polar orthorhombic (Pca21) Hf₀.₅Zr₀.₅O₂ with Ca on 3.12% of the cation sites and compensating vacancies on 1.56% of the O sites ((001)-oriented film at +1% biaxial strain, single Zr₁₆Hf₁₅CaO₆₃ special quasirandom structure) was studied in r2SCAN+rVV10, where its mass per unit volume equals 7.879 g/cm3 and its ω_eff of the polar phonons equals 294 cm-1.
Within DFT (r2SCAN), an In atom (neighbours O at 2.12, 2.13, 2.19, 2.31 and 2.59 Å; H at 1.82 Å; nearest metal In at 3.19 Å; 1.82 Å from the defect) at an O vacancy holding two H (charge 0; as two H on metals; the missing O was bonded to 4 In; nearest metals In at 2.1 Å, In at 2.2 Å, In at 2.7 Å, In at 3.0 Å and In at 3.5 Å) in a-In-Zn-O (cation ratio In:Zn = 2:1) (remark: not checked against measurements; a learned potential made the glass; the structure isn't a minimum in HSE06; with the core hole its sign may differ) is found to have an In 1s binding energy shift without final-state effects, relative to the In average in the defect-free film of 0.33 eV and an initial-state ΔBE(In 1s) vs. the same atom without the defect of 0.28 eV.
gaseous GeMe2Cl2 was studied in PBE0-D3(BJ), where its r(Ge-C) between the central atom and the ligand equals 1.927 Å, its r(Ge-Cl) between the central atom and the ligand equals 2.157 Å, its IAO charge on the central Ge equals 1.07 e and its Bader charge of the central Ge atom equals 1.77 e.
Within DFT (r2SCAN), H interstitial in amorphous Ga-Zn-O (Ga:Zn = 1:5) (q = -1, H–Zn = 1.70 and 1.76 Å, nearest O at 2.80 Å from H) (remark: a learned potential made the glass; this method's wavenumbers just missed their lab check) is found to have a highest H vibrational frequency in the harmonic approximation of 1513 cm-1 and a Bader charge of H of -0.46 e.
Within RPBE, a lone C ad-atom on Al(111) (remark: not checked against measurements) is found to have an adatom adsorption energy E_ads (gas-phase atom as zero, negative if bound) of -6.272 eV.
Within PBE0-D3(BJ) on r2SCAN+rVV10 geometries, the reaction Si-H + H2 → Si-H + H2 of one molecule with one Si-H bond in hydrogenated amorphous silicon carbonitride (SiCN:H) with 39% H (modelled as Si36N22C28H54) (mean over 3 typical bonds) (remark: the same calculation in r2SCAN+rVV10 missed its lab check on reaction energies; the glass is a bond-switching model; an exchange, so it measures only a rearrangement of the glass) is found to have an energy change on reaction (starting from the free gas and the empty glass, by-product lost to the gas phase, negative if energetically favoured) of 0.00 eV.
β-phase Ga₂O₃ (C2/m) at a doping level of 1.6×10²¹ cm⁻³ (Y substituting for 4.17% of the Ga atoms) (periodic array of neutral dopants, site beside 6 O, at the undoped r2SCAN lattice, a competing form, moved to the site beside 4 O, site symmetry m) was studied in DFT (r2SCAN) (remark: not checked against measurements), where its energy relative to the preferred form with site symmetry m equals 0.92 eV, its average bond length around Y equals 2.069 Å, its d_min(Y–NN) equals 2.044 Å, its longest bond distance from Y to its first coordination shell equals 2.087 Å and its deviation of the yttrium position from the ideal site equals 0.15 Å.
a monolayer of SnSe isostructural with SnS (-2% armchair strain, transverse lattice parameter fixed, optimized from a polar starting geometry) was studied in DFT (LDA) (remark: not checked against measurements; it has no polar well), where its lattice parameter in the armchair direction equals 4.113 Å, its zigzag lattice parameter azz equals 4.198 Å, its thickness between the outermost atomic planes equals 2.73 Å, its ferroelectric displacement of the metal atoms in the armchair direction equals -0.001 Å, its armchair 2D stress σac (positive = tensile) equals -1.18 N/m and its zigzag 2D stress σ_zig (positive = tensile) equals -0.73 N/m.